Calculated properties

r²SCAN+rVV10 predicts that Nb<sub>2</sub>WReS<sub>8</sub> (Pmm2, no. 25) (fixed Nb<sub>2</sub>WReSe<sub>8</sub> cell) (remark: doubtful: two programs disagree under rVV10) has a magnetic moment of 0.12 μB per atom. DFT-PBEsol predicts that Hf<sub>2</sub>GeSiO<sub>8</sub> (P-4m2, no. 115) ((001) biaxial strain, ε = +1%) has a length of lattice vector a of 3.799 Å, a lattice parameter c of 9.857 Å, a ρ of 6.838 g cm⁻³, an average nearest-neighbour interatomic distance of 1.884 Å, a d<sub>min</sub>(Si–first shell) of 1.732 Å and a d<sub>max</sub> from Si to its first coordination shell of 1.919 Å. DFT-PBEsol gives Y<sub>2</sub>NiGe<sub>6</sub> (Amm2, no. 38) (remark: doubtful: the k-mesh, or the interpolation on it, may be too coarse) a DOS near E<sub>F</sub> (about ±0.2 eV) of 0.257 states/eV per atom. DFT-r2SCAN gives Ba<sub>2</sub>LaTaO<sub>6</sub> (R-3, no. 148) ((11-20) biaxial strain, ε = -1.5%) an atomic volume of 15.9 A^3/atom. DFT-PBEsol gives ZnTiH<sub>6</sub> (Fm-3m, no. 225) a computed band gap E<sub>g</sub> of 0.00 eV. DFT-r2SCAN gives Fe<sub>2</sub>Pt<sub>5</sub>Zn (I4/mmm, no. 139) a magnetic moment of 0.94 μB per atom. DFT-PBEsol gives Ni5Te8 (C2/m) an atomic volume of 20.9 A^3/atom. DFT-PBEsol gives MgIr<sub>2</sub>Sn<sub>2</sub> (P-3m1, no. 164) a computed band gap E<sub>g</sub> of 0.00 eV.